Simulation summary

formula & system & functional & remark & result \\
\hline
clean Cu(111) & (cyclopentadienyl)trimethoxohafnium adsorbed on a full inhibitor layer of acetic acid (bound by AcOH → C2H3O2* + ½ H2; 6.7 per nm²), less one molecule per cell,, cell footprint 1.48 nm², gas pressure set to 10 Pa & transition-state theory on r²SCAN+rVV10 & not checked against measurements; with estimated vibrations & common logarithm of the fraction of sites occupied by the intact molecule at equilibrium at 250 °C, disregarding reactions -7.4 \\
clean TiN (100) facet & MoCl5 adsorbed on a full inhibitor layer of acetone (bound by acetone → C3H5O* + ½ H2; 3.4 per nm²), cell footprint 1.78 nm², gas pressure set to 10 Pa & transition-state theory on optB88-vdW//r²SCAN+rVV10 & not checked against measurements; with estimated vibrations & common logarithm of the fraction of sites occupied by the intact molecule at equilibrium at 400 °C, disregarding reactions 0.0 \\
OH-terminated amorphous HfO₂ (6.7 OH nm⁻²) & HfCl4 adsorbed on a full inhibitor layer of 1,2,4-triazole (bound by triazole + OH* → C2H2N3* + H2O; 4.2 per nm²), less one molecule per cell,, cell footprint 1.19 nm², gas pressure set to 10 Pa & transition-state theory on optB88-vdW//r²SCAN+rVV10 & not checked against measurements; one patch of a glass that a learned potential made; the adsorbed precursor has a lower state, perhaps behind a barrier; with estimated vibrations & common logarithm of the fraction of sites occupied by the intact molecule at equilibrium at 250 °C, disregarding reactions -0.3 \\
bare Ru(0001) & bis(ethylcyclopentadienyl)ruthenium adsorbed on a full inhibitor layer of (dimethylamino)dimethyl(octyl)silane (bound by SiMe2(nOct)(NMe2) → SiC12H28N* + ½ H2; 1.9 per nm²), 1.57 nm² cell, gas at 10 Pa & transition-state theory on rev-vdW-DF2//r²SCAN+rVV10 & not checked against measurements; the inhibitors move aside, over an unknown barrier; with estimated vibrations & common logarithm of the fraction of sites occupied by the intact molecule at equilibrium at 250 °C, disregarding reactions -5.9 \\